Calculated properties

Q: What does Tersoff (force field) give for trigonal SiC [P3m1, no. 156]?
A: The bulk modulus is 241 GPa.
In the lab, SiC (phase not stated) shows a bulk modulus of 214 GPa (ceramic, armour-grade tile, density 3.152 g/cm3, ultrasonic).

Q: What does DFT (PBEsol) give for tetragonal tin silicide SnSi3 [P-4m2, no. 115]?
A: The bulk modulus is 76 GPa.

Task: estimate the PET-OMat-S (machine-learned potential) result for monoclinic NaFeP2S7 [C2, no. 5].
Answer: bulk modulus 16 GPa

Task: estimate the rev-vdW-DF2 result for WS2 [P63/mmc] (on the lattice of WSe2).
Answer: bulk modulus 27 GPa
Measurements on unstrained WS2 (P63/mmc) find a bulk modulus of 61 GPa.

Task: estimate the PET-MAD-S 1.6 (machine-learned potential) result for hexagonal tantalum niobium phosphide Ta4NbP5 [P-6m2, no. 187].
Answer: bulk modulus 165 GPa

Q: What does PET-OMat-S (machine-learned potential) give for AuMnSb [I-4m2]?
A: The bulk modulus is 76 GPa.

Task: estimate the PET-OMat-S (machine-learned potential) result for monoclinic Ni-Cu compound NiCu7 [C2/m, no. 12].
Answer: bulk modulus 152 GPa

Task: estimate the EAM (force field) result for Ti2TaCo3 [Cm].
Answer: bulk modulus 146 GPa

Q: What does MACE-MPA-0 (machine-learned potential) give for tetragonal barium aluminum niobium oxide Ba2AlNbO6 [P4/mmm, no. 123]?
A: The bulk modulus is 144 GPa.

Q: What does DFT (PBEsol) give for β-GaN?
A: The bulk modulus is 188 GPa.
In experiments on GaN (P63mc), the bulk modulus is 180 GPa.

Task: estimate the PET-MAD-S 1.6 (machine-learned potential) result for zinc-blende CdSe.
Answer: bulk modulus 48 GPa
Measurements on CdSe (P63mc) find a bulk modulus of 53 GPa.

Task: estimate the DFT (PBEsol) result for NaCu7O4 [C2/m].
Answer: bulk modulus 98 GPa

Q: What does PET-OMat-S (machine-learned potential) give for rhombohedral AuSnTeSe [R3m, no. 160]?
A: The bulk modulus is 55 GPa.

Q: What does DFT (PBE) give for tetragonal indium gallium aluminum arsenide In2GaAlAs4 [P-42m, no. 111]?
A: The bulk modulus is 51 GPa.

Q: What does MACE-MPA-0 (machine-learned potential) give for tetragonal hafnium niobium oxide Hf3NbO8 [P4/mmm, no. 123]?
A: The bulk modulus is 265 GPa.

Q: What does PET-OMat-S (machine-learned potential) give for LiSrTiH6 [F-43m]?
A: The bulk modulus is 36 GPa.